At the GGA-PBEsol level, the orthorhombic Cs2Ni3S4 (110) surface (#69) (slab thickness = 7.6 Å) shows a net moment of 0.15 μB per atom.

At the HSEsol level, Cr2GaN (R3m) shows a net moment of 1.20 μB per atom.

At the r²SCAN level, orthorhombic CrGa2Sb2 (#72) shows a net moment of 0.41 μB per atom.

At the HISS level, the tetragonal TaCo3 (100) surface (#139) (slab thickness = 5.4 Å) (remark: doubtful: the cells may be in different spin or electronic states, so their differences needn't come from the stated change) shows a net moment of 1.16 μB per atom.

According to GGA-PBEsol, CuCrSnSe4 (Imma) has a net moment of 0.42 μB per atom.

According to r²SCAN, MnRe3Au4Ga8 (Fmm2) has a net moment of 0.26 μB per atom.

According to LDA, a sheet of MnPtSe4 (C2/m) (1 layer) (remark: not the ground state) has a net moment of 0.50 μB per atom.

According to r²SCAN, orthorhombic V2TiMoO8 (#35) has a net moment of 0.33 μB per atom.

According to GGA-PBEsol, cubic BaSrTiRuO6 (#216) (remark: doubtful: two programs disagree under PBEsol) has a net moment of 0.20 μB per atom.

According to HSE06, monoclinic NbFeS5 (#11) (remark: doubtful: the cell's symmetry or starting geometry may have kept it from a lower structure) has a net moment of 0.17 μB per atom.

At the LDA level, monoclinic H4MnSOCl2 (#5) shows a net moment of 0.56 μB per atom.

At the GGA-PBEsol level, tetragonal Mg2TiAu3 (#123) shows a net moment of 0.13 μB per atom.

At the optB88-vdW level, the cubic NaMoF6 (001) surface (#225) (slab thickness = 8.3 Å) shows a net moment of 0.12 μB per atom.

At the r2SCAN+rVV10 level, the tetragonal TaCo4Ga3 (100) surface (#139) (slab thickness = 10.2 Å) shows a net moment of 0.39 μB per atom.

At the HSE06 level, tetragonal Zr4VCN4 (#107) shows a net moment of 0.25 μB per atom.

According to r²SCAN, the hexagonal VCo3 (0001) surface (#194) (slab thickness = 18.0 Å) (remark: doubtful) has a net moment of 0.52 μB per atom.